Simulation summary

* Sr5Cu2In (I4/mcm, tetragonal): r2SCAN absorption of a small sphere in water (400 to 700 nm) 43 μm²/μm³, absorption of a small sphere in water (700 to 1350 nm) 7.2 μm²/μm³
* Ho2ReB6 (Pbam, orthorhombic): r2SCAN absorption of a small sphere in water (400 to 700 nm) 10 μm²/μm³, absorption of a small sphere in water (700 to 1350 nm) 5.8 μm²/μm³